Calculated properties

According to r2SCAN+rVV10, an individual H2S molecule on an unsupported graphene monolayer containing a single-ring six-vacancy cluster with 6 O_C substitutions on its rim (at its physisorption site) has a maximum displacement of the membrane atoms of 0.02 Å and a net magnetic moment of 0.00 Bohr magnetons.
At the r2SCAN+rVV10 level, one HF molecule on free-standing monolayer h-BN with a divacancy (at its physisorption site) (remark: the molecule can also react with the sheet) shows a maximum displacement of the membrane atoms of 0.11 Å and a net magnetic moment of 0.00 Bohr magnetons.